First-principles data

| crystal | space group | theory | result |
|---|---|---|---|
| Ti7Ta2Sn2C6As2 | R-3m | r²SCAN | crystal elongation from the Wulff construction 1; equilibrium morphology flatness 2.19; percentage area of the main crystallographic form in the equilibrium habit 51 %; mean specific surface energy of the Wulff polyhedron 1.08 J/m2; E_form (5 nm NP) -0.694 eV per atom |
| Ru3W | P-6m2 | r²SCAN | crystal elongation from the Wulff construction 1; equilibrium morphology flatness 1.12; percentage area of the main crystallographic form in the equilibrium habit 33 %; mean specific surface energy of the Wulff polyhedron 2.88 J/m2; E_form (5 nm NP) 0.405 eV per atom; sphericity of the Wulff shape 0.94 |
| OTi2Zn | Cmcm | r²SCAN | crystal elongation from the Wulff construction 1.02; equilibrium morphology flatness 1.06; percentage area of the main crystallographic form in the equilibrium habit 36 %; mean specific surface energy of the Wulff polyhedron 1.60 J/m2; E_form (5 nm NP) -1.307 eV per atom; sphericity of the Wulff shape 0.93 |
| CO2Ti6 | P-31m | r²SCAN | crystal elongation from the Wulff construction 1.02; equilibrium morphology flatness 1; percentage area of the main crystallographic form in the equilibrium habit 32 %; mean specific surface energy of the Wulff polyhedron 2.03 J/m2; E_form (5 nm NP) -1.343 eV per atom; sphericity of the Wulff shape 0.96 |